DFT results

SiH3SiH2 adsorbed on Si-precovered Ir(211) with 3.7 Si atoms per nm² (slab cell with a surface area of 1.09 nm²) was studied in rev-vdW-DF2 (remark: this method missed its lab check on clean surfaces; a pose with a barely broken bond is lower; an adsorbed state may be short-lived), where its formation energy (against SiH4(g) and H2(g)) equals -0.77 eV.
iPrOH adsorbed on bare β-Si3N4(0001) (coverage 0.67 per nm², reacted: split into C3H7O (on Si) and H (on N), 1 O-H bond opened) was studied in r²SCAN+rVV10 (remark: not checked against measurements; the surface is metastable, as it has a lower form; other products may be lower), where its reactive adsorption energy from the gas (negative if exothermic) equals -4.01 eV.
Within r2SCAN, a N dopant on a S site adjacent to a N dopant on a S site in molybdenite (molybdenum(IV) sulfide) (P63/mmc) (2H polytype, at the measured lattice, charge 0, D3h symmetry, local vibrational mode: the highest of 4, mainly a stretch of N-N) (remark: the structure may be metastable in r2SCAN) is found to have a harmonic wavenumber of 761 cm-1 and a harmonic wavenumber (¹⁵N in place of ¹⁴N at both of the defect's N) of 736 cm-1.
A Sr dopant on a Hf site adjacent to a W dopant on a Hf site in monoclinic hafnium dioxide (P21/c) (charge -2, spin 1, about C1 symmetry, nucleus: Hf with 7 O at 2.04 to 2.24 Å, 3.39 Å from the atom with the most spin) was studied in DD-PBE0 on HSE06 geometries, where its net spin on the atom (in its Voronoi cell) equals 0.006 electrons.
Within HSE06, vanadium (V, which isn't a vacancy) on Ti's site in anatase TiO2 (I41/amd) (charge +2, spin 1/2, about C1 symmetry, nucleus: Ti with 6 O at 1.84 to 2.07 Å, 2.07 Å from the atom with the most spin) (remark: hardly checked against measurements for such a metal; a lower, rearranged state exists) is found to have a principal ⁴⁷Ti hyperfine value (smallest in size) of 2.79 MHz, a principal ⁴⁷Ti hyperfine value (middle in size) of 3.34 MHz, a principal ⁴⁷Ti hyperfine value (largest in size) of 3.38 MHz and a core-polarization part of the isotropic ⁴⁷Ti hyperfine coupling of -1.21 MHz.
Within LAK with a full core hole on r²SCAN geometries, an O atom (neighbours Zn at 2.02 Å (which has 4 O), Zn at 2.03 Å (4 O), Zn at 2.11 Å (4 O), In at 2.23 Å (5 O)) in amorphous In-Zn oxide (In:Zn = 1:5) (defect-free, quenched sample 3, 1 eV broadening, energy scale calibrated to ZnO's measured peak) (remark: such values missed their lab check; a learned potential made the glass) is found to have an onset of the O K-edge absorption (where the cross-section reaches 0.25 Mb) of 531.50 eV, a centroid of the O K-edge absorption (over 528 to 548 eV) of 538.24 eV, a peak energy of the O K-edge absorption (1st of 3 peaks) of 534.1 eV, a peak energy of the O K-edge absorption (2nd of 3 peaks) of 538.2 eV and a peak energy of the O K-edge absorption (3rd of 3 peaks) of 545.8 eV.
a free-standing (201) slab of antipolar orthorhombic (Pbca) Hf0.5Zr0.5O2 with 8 cation layers (indexed with a = 10.0 Å, b = 5.2 Å, c = 5.1 Å, alternating Hf/Zr layers, coverage of 6 H2O per 75 Å² surface cell on each side) was studied in PBEsol on r²SCAN+rVV10 geometries (remark: the same calculation in r2SCAN+rVV10 missed its lab check), where its surface energy (mean of both faces, relative to the crystal and free H2O at 0 K) equals -0.19 J/m2 and its energy change from the bare film (per H2O taken up, negative if favorable) equals -1.336 eV.
N_O in amorphous In-Ga-Zn-O (In:Ga:Zn = 1:4:1) (site: O, original bonds: O–Ga 1.85 Å, O–Ga 1.91 Å, O–Ga 2.01 Å) was studied in r2SCAN (remark: a learned potential made the glass; not checked against measurements, and a related check on crystals missed; a single hole may be bound too weakly; one site in one model; includes a lasting rearrangement of the glass), where its transition level below conduction band (0/-1) equals 0.71 eV and its transition level above valence band (0/-1) equals 0.85 eV.